Computed values

[r2SCAN on r2SCAN+rVV10 geometries] Ru(0001) surface with a 1/4 ML p(2×2) oxygen adlayer in hcp hollow sites, surface Ru atom (bonded to 9 Ru, and to S of the adsorbate; 1.2 Å below the adsorbate-free surface's top heavy atom; one of 2 alike) beside the adsorbed product of the step H2S → SH* + H* (H2S dissociates at a bond to H), coverage 0.99 per nm² (remark: the product may have lower forms): Bader charge of Ru (ground state) = 0.08 e, Bader charge of Ru (with the core hole, counting its charge) = -0.22 e, range of the initial-state Ru 3d5/2 shifts over the like atoms (highest less lowest) = 0.18 eV